Calculated properties

Formula & Space group & Case & Theory & Remark & E_f [eV atom⁻¹] & experiment \\
\hline
C4 Hf1 Si2 W1 & P3m1 & P3m1 order with 10% unlike pairs & PBEsol & - & 0.09 & - \\
I1 Sb1 Se1 & P63mc & - & r2SCAN+D3(BJ) & - & -0.44 & I1 Sb1 Se1 (Pnma): formation enthalpy -22.3 kcal/mol (vapour pressure measurement) \\
Co3 N1 & P6322 & spins ferromagnetic & PBEsol & - & -0.05 & - \\
Au3 In2 Ni2 Pd2 & P-1 & P-1 order with 57% unlike pairs & r2SCAN & - & -0.20 & - \\
As2 Ga1 In4 P3 & Imm2 & - & revTPSS & doubtful: it includes the strain energy of another functional's geometry & -0.18 & - \\
Mg3 Ti1 Zr2 & P4/mmm & - & r2SCAN & - & 0.14 & - \\
Al4 Ga1 In1 N2 & P-6m2 & - & MS0 & - & -0.39 & - \\
Cl1 Ho1 O4 Sb2 & P4/mmm & - & SevenNet-0 (machine-learned potential) & - & -2.11 & - \\
HfNbZn6 & P4/mmm & - & r2SCAN & - & -0.20 & - \\
Si1 Sm2 Zn1 & P4/mmm & - & SevenNet-0 (machine-learned potential) & - & -0.49 & - \\
Cu3 Hf1 Zr2 & P4/mmm & - & r2SCAN+rVV10 & doubtful: the cells may be in different spin or electronic states, so their differences needn't come from the stated change & -0.10 & - \\
Cd1 Ni3 & I4/mmm & - & WC & doubtful: it includes the strain energy of another functional's geometry & 0.11 & - \\
ZrC12 & Fm-3m & - & LDA & - & 2.13 & - \\
Al4 In1 P1 Sb4 & I-4 & - & WC & doubtful: it includes the strain energy of another functional's geometry & -0.20 & - \\
ordered AlP0.5As0.5 & P4/mmm & - & PBEsol & - & -0.28 & - \\
Pb1 Pt3 Sb1 Zn1 & P1 & - & HSE06 & doubtful: it includes the strain energy of another functional's geometry & -0.49 & - \\
KCu3S2 & R-3m & - & LDA & doubtful: it includes the strain energy of another functional's geometry & -0.39 & - \\
V5WRu4 & P4/mmm & - & MACE-MPA-0 (machine-learned potential) & - & -0.23 & - \\
B1 Ba1 Pt3 & P4mm & - & AM05 & - & -0.44 & - \\
Al1 Co1 Ru1 Ta1 & Pmmm & - & PBEsol & - & -0.46 & - \\
Ag2 Ta1 & Immm & - & PBEsol & - & 0.31 & - \\
Fe2 Ni1 Pt1 Sn4 Ta4 & I-4 & - & rSCAN & doubtful: it includes the strain energy of another functional's geometry & -0.23 & - \\
Ca1 Ge1 Na1 Tl1 & F-43m & - & PBEsol & - & -0.29 & - \\
Cs2 Cu1 H4 & I4/mmm & - & SevenNet-0 (machine-learned potential) & doubtful: it relaxed to a cell whose proportions differ from the given one's by over 8% & -0.06 & - \\